Calculated properties

tetragonal Ta5Si3 | DFT (r2SCAN) | electrical resistivity of a square nanowire 8 nm wide at room temperature (r2SCAN): 79.1 μΩ-cm
V2InC [P63/mmc] | DFT (r2SCAN) | electrical resistivity of a square nanowire 8 nm wide at room temperature (r2SCAN): 35.6 μΩ-cm
YHfN2 [R-3m] | DFT (r2SCAN) | electrical resistivity of a square nanowire 8 nm wide at room temperature (r2SCAN): 26.5 μΩ-cm
Hf2ZrC3 [P-3m1] | DFT (r2SCAN) | electrical resistivity of a square nanowire 8 nm wide at room temperature (r2SCAN): 51.7 μΩ-cm
ScTa2Al4 [I4/mmm] | DFT (r2SCAN) | electrical resistivity of a square nanowire 8 nm wide at room temperature (r2SCAN): 30.7 μΩ-cm
YCoAl2 [Cmcm] | DFT (r2SCAN) | electrical resistivity of a square nanowire 8 nm wide at room temperature (r2SCAN): 34.3 μΩ-cm
Hf3CN2 [Immm] | DFT (r2SCAN) | electrical resistivity of a square nanowire 8 nm wide at room temperature (r2SCAN): 18.1 μΩ-cm